Calculated properties

Formula  Space group  System  Functional  Remark  Result  measured
Ti$_4$Ni$_4$SiGe$_3$  Pm, No. 6  -  RPBE  doubtful: it includes the strain energy of another functional's geometry  mixing energy relative to TiNiGe and TiNiSi in the Pnma structure -0.185 meV per atom  -
cubic scandium nitride(001) surface  -  4.5 Å thick  PET-MAD-S 1.6 (machine-learned potential)  -  surface formation energy 1.40 J/m²  -
ScInGaN$_3$  P2$_1$/m, No. 11  -  GGA-PBE  -  bulk modulus B$_0$ 182 GPa  -
YbMg$_2$Bi$_2$  P$\bar{3}$m1, No. 164  neutral magnesium vacancy, in-plane strain: -1.2% biaxial, plane: (0001), cell size: 30 atoms, μ$_i$ = μ$_i$(pure element)  r2SCAN+rVV10  doubtful: it includes the strain energy of another functional's geometry  defect formation enthalpy ΔH$_f$ 2.17 eV  -
Al$_3$In$_3$P$_5$As  P1, No. 1  -  PET-OMAD-S (machine-learned potential)  -  v$_L$ (polycrystal) 5.442 km/s; polycrystalline transverse sound velocity 2.934 km/s; Debye temperature (elastic) 342.1 K  -
HgZnSeTe(11$\bar{2}$0) surface  P3m1, No. 156  8.5 Å thick  r2SCAN+D4  -  ionization energy 5.48 eV  -
BaSr$_2$Ti$_3$O$_9$  P$\bar{3}$m1, No. 164  -  LAK  -  calculated bandgap energy 2.40 eV  -
Pt$_3$Au$_2$Ag(010) surface  Amm2, No. 38  4.2 Å thick  EAM (force field)  -  surface formation energy 1.82 J/m²  -
4H-SiC  P63mc  -  HSEsol  -  calculated largest spacing between adjacent energy levels near the Fermi level 3.116 eV; calculated electronic gap between occupied and empty levels 3.116 eV  band gap = 3.2 eV (4H, 298 K)
GeCrTe3  R-3  sheet, 2 layers  PET-OMat-S+D3(BJ) (machine-learned potential)  -  cleaving energy 0.44 J/m²  -
WC-type tungsten mononitride  -  neutral tungsten vacancy, 36-atom cell, W-rich growth conditions  SCAN  doubtful: it includes the strain energy of another functional's geometry  defect formation enthalpy ΔH$_f$ -3.17 eV  -
In$_2$GaAl$_2$P$_5$(010) surface  Cm, No. 8  7.9 Å thick  r²SCAN  -  calculated direct band gap 1.920 eV  -
α-CdSO4  Pmn21  (100) surface, 9.8 Å film  HSE06@PBE  -  ionization energy 9.01 eV  -
Li$_3$Ga$_2$(0001) surface  R$\bar{3}$m, No. 166  13.8 Å thick  DFT-LDA  -  average DOS within approximately ±0.2 eV of the Fermi level 0.404 states/eV per atom  -
SnO2  -  (100) film, about 7 Å thick  PBE0@PBE  -  calculated direct band gap 3.843 eV  -
calcium  -  (110) film, approximately 14 Å thick, with Ba on the outermost Ca sites  GGA-PBEsol  -  average DOS within approximately ±0.2 eV of the Fermi level 1.547 states/eV per atom  -
α-quartz silica(0001) surface  P3$_2$21, No. 154  5.5 Å thick  r²SCAN  -  surface formation energy 2.58 J/m²  SiO2 (quartz, P3121): mean surface energy = 0.78 J/m² (powder)
TiVSi$_2$  Immm, No. 71  -  GGA-PBEsol  -  average DOS within approximately ±0.2 eV of the Fermi level 0.636 states/eV per atom; ⟨v$_F$⟩ 4.111 10⁵ m/s  -
HfPtSi$_2$(010) surface  Pmc2$_1$, No. 26  13.6 Å thick  DFT-LDA  -  vacuum work function 3.67 eV  -
LaSbTe(100) surface  P4/nmm, No. 129  4.4 Å thick  GGA-PBE  -  average nearest-neighbour interatomic distance 3.069 Å; slab thickness between the outermost nuclei 3.778 Å; shortest interatomic contact 2.971 Å  -
NaCdSb  Pnma  neutral Cd vacancy, 24-atom cell  r²SCAN  -  average outward displacement of the defect's nearest neighbors -0.020 Å; largest displacement of a host atom 0.274 Å  -
CuInSnO$_4$  Imma, No. 74  neutral indium-on-copper antisite, 28-atom supercell  GGA-PBEsol  -  average outward displacement of the defect's nearest neighbors 0.090 Å; largest displacement of a host atom 0.288 Å  -
skutterudite CeOs$_4$P$_{12}$  -  -  DFT-LDA  doubtful  calculated electronic gap between occupied and empty levels 0.210 eV  -
BaCu2PAs  I4mm  Sn substituting for As, 1 in 5  GGA-PBEsol  -  average DOS within approximately ±0.4 eV of the Fermi level 0.422 states/eV per atom  -
MgCdSn$_2$O$_6$  R3, No. 146  indium incorporated on the cadmium sublattice, 1-in-4 replacement  GGA-PBEsol  -  substitution energy -0.16 eV  -
CoAl  R-3m  (10-10) surface, 5.5 Å film  GGA-PBEsol  -  magnetic moment per atom 0.43 μB per atom  -
ZnTiMoO$_6$(010) surface  Cm, No. 8  3.7 Å thick  CHGNet 0.3.0 (machine-learned potential)  -  surface formation energy 0.31 J/m²  -
Zr$_3$CN$_2$(010) surface  Immm, No. 71  6.9 Å thick  DFT-LDA  doubtful: it includes the strain energy of another functional's geometry  surface formation energy 1.91 J/m²  -
MgZnO2  P4/mmm  (110) surface, 12.6 Å film  r²SCAN  -  electron affinity χ 2.49 eV  -
RbC8  P6/mmm  -  DFT-LDA  -  calculated bandgap energy 0.00 eV  RbC8 (Fddd): band gap = 0 eV (a metal, no gap)
ordered Ge$_{0.25}$Si$_{0.75}$(010) surface  Imm2, No. 44  12.8 Å slab, dangling bonds saturated with H  r²SCAN  -  electron affinity χ 3.78 eV  -
CeNi2GaAs  I4mm  neutral Ce vacancy, 25-atom cell  GGA-PBEsol  -  average outward displacement of the defect's nearest neighbors 0.010 Å; largest displacement of a host atom 0.216 Å  -